SbBPAs (R3m) by DFT-PBEsol -> density 4.866 g/cm³, mean distance to the nearest neighbour 2.137 Å, lattice constant a 3.516 Å, lattice constant c 22.80 Å, mean distance from the Sb site to its 4 nearest neighbours 2.779 Å
W2PtGe5 (P4/mmm) by DFT-PBEsol -> density 12.22 g/cm³, mean distance to the nearest neighbour 2.736 Å, lattice constant a 4.097 Å, lattice constant c 7.496 Å, mean distance from the Ge site to its 12 nearest neighbours 2.829 Å
Ca3SnS (Pm-3m, cubic) by DFT-PBE -> density 3.000 g/cm³, mean distance to the nearest neighbour 2.877 Å, lattice constant a 5.313 Å, mean distance from the Sn site to its 12 nearest neighbours 3.757 Å
HfGe2NbO8 (C222, orthorhombic) by DFT-PBE -> density 5.861 g/cm³, mean distance to the nearest neighbour 1.983 Å, lattice constant a 5.498 Å, lattice constant b 10.21 Å, lattice constant c 5.498 Å, mean distance from the Nb site to its 6 nearest neighbours 2.002 Å
Li6Hf2Se7 (C2/c, monoclinic) by DFT-PBE -> density 4.874 g/cm³, mean distance to the nearest neighbour 2.604 Å, lattice constant a 13.40 Å, lattice constant b 7.655 Å, lattice constant c 12.88 Å, β of the conventional cell 101.2 °
Sr2RuNbO6 (P4/mmm, tetragonal) by DFT-PBEsol -> density 6.205 g/cm³, mean distance to the nearest neighbour 2.112 Å, lattice constant a 3.978 Å, lattice constant c 7.866 Å, mean distance from the Ru site to its 6 nearest neighbours 1.991 Å
GeSiN2 (P-6m2) by rev-vdW-DF2 -> density 4.505 g/cm³, mean distance to the nearest neighbour 1.834 Å, lattice constant a 3.176 Å, lattice constant c 5.432 Å, mean distance from the Ge site to its 3 nearest neighbours 1.834 Å
LaAgAu (P-6m2) by DFT-PBE -> density 9.890 g/cm³, mean distance to the nearest neighbour 2.957 Å, lattice constant a 4.790 Å, lattice constant c 3.750 Å, mean distance from the Au site to its 3 nearest neighbours 2.765 Å
NbO2 (Fm-3m, cubic) by DFT (LDA) -> density 7.095 g/cm³, mean distance to the nearest neighbour 2.117 Å, lattice constant a 4.890 Å, shortest distance from Nb to another atom 2.117 Å [measured: NbO2 (I41/a): density = 5.9 g/cm³ (single crystal, 293 K)]
ordered Cs0.5K0.5PbBr3 (P4/mmm, tetragonal) by DFT-PBEsol -> density 4.373 g/cm³, mean distance to the nearest neighbour 3.170 Å, lattice constant a 5.870 Å, lattice constant c 11.74 Å, mean distance from the K site to its 12 nearest neighbours 4.114 Å
ZrPd3Si2Ge2 (Pm, monoclinic) by DFT-r2SCAN -> density 7.668 g/cm³, mean distance to the nearest neighbour 2.531 Å, lattice constant a 5.966 Å, lattice constant b 3.316 Å, lattice constant c 6.700 Å, β of the conventional cell 91.65 °
VGa2 (P6422, hexagonal) by DFT-PBEsol -> density 7.219 g/cm³, mean distance to the nearest neighbour 2.562 Å, lattice constant a 4.819 Å, lattice constant c 6.532 Å, mean distance from the Ga site to its 10 nearest neighbours 2.709 Å
ordered Mg0.5Cd0.5Se0.5Te0.5 (Pmm2, orthorhombic) by DFT-PBEsol -> density 4.696 g/cm³, mean distance to the nearest neighbour 2.655 Å, lattice constant a 4.424 Å, lattice constant b 4.440 Å, lattice constant c 6.181 Å, mean distance from the Cd site to its 4 nearest neighbours 2.728 Å
WTaS3Se (P3m1, trigonal) by rVV10 -> density 7.465 g/cm³, mean distance to the nearest neighbour 2.492 Å, lattice constant a 3.322 Å, lattice constant c 25.14 Å, mean distance from the Ta site to its 6 nearest neighbours 2.516 Å
WP (F-43m, cubic) by DFT-r2SCAN -> density 9.098 g/cm³, mean distance to the nearest neighbour 2.335 Å, lattice constant a 5.393 Å, shortest distance from W to another atom 2.335 Å [measured: WP (MnP type, Pnma): density = 12.06 g/cm³ (direct density measurement)]
Nb2Si2Ge3C (Fmm2, orthorhombic) by DFT-PBE -> density 5.518 g/cm³, mean distance to the nearest neighbour 2.191 Å, lattice constant a 5.251 Å, lattice constant b 8.088 Å, lattice constant c 13.38 Å, mean distance from the Nb site to its first shell of neighbours 2.153 Å
TaAsCl (P-3m1, trigonal) by PBE+D3(BJ) -> density 8.588 g/cm³, mean distance to the nearest neighbour 2.596 Å, lattice constant a 3.135 Å, lattice constant c 26.47 Å
wurtzite ZnSe (P63mc, hexagonal) by DFT-PBEsol -> density 5.336 g/cm³, mean distance to the nearest neighbour 2.442 Å, lattice constant a 3.982 Å, lattice constant c 6.543 Å, mean distance from the Se site to its 4 nearest neighbours 2.443 Å [measured: density = 5.26 g/cm³ (wurtzite, 300 K), a = 4.01, c = 6.54 Å (wurtzite)]
ordered Mg0.5Cd0.5S (P3m1, trigonal) by DFT-PBEsol -> density 3.523 g/cm³, mean distance to the nearest neighbour 2.472 Å, lattice constant a 4.078 Å, lattice constant c 19.72 Å, mean distance from the S site to its 4 nearest neighbours 2.487 Å
Hf2W2CN3 (P-6m2, hexagonal) by DFT-PBEsol -> density 14.86 g/cm³, mean distance to the nearest neighbour 2.220 Å, lattice constant a 2.957 Å, lattice constant c 11.50 Å, mean distance from the W site to its 6 nearest neighbours 2.206 Å
Li2NbAsO6 (R3) by DFT-PBE -> density 4.317 g/cm³, mean distance to the nearest neighbour 1.918 Å, lattice constant a 5.097 Å, lattice constant c 14.24 Å, mean distance from the As site to its 6 nearest neighbours 1.881 Å
GeSe (F-43m) by rev-vdW-DF2 -> density 4.014 g/cm³, mean distance to the nearest neighbour 2.731 Å, lattice constant a 6.307 Å, shortest distance from Ge to another atom 2.731 Å [measured: GeSe (orthorhombic, Pnma): density = 5.6 g/cm³ (298 K)]
Y2NClI2 (P-4m2) by DFT-PBEsol -> density 5.274 g/cm³, mean distance to the nearest neighbour 2.838 Å, lattice constant a 4.757 Å, lattice constant c 6.694 Å, mean distance from the Y site to its 4 nearest neighbours 2.625 Å
TiMo (R-3m, rhombohedral) by DFT-PBEsol -> density 7.608 g/cm³, mean distance to the nearest neighbour 2.658 Å, lattice constant a 2.997 Å, mean distance from the Ti site to its 6 nearest neighbours 2.658 Å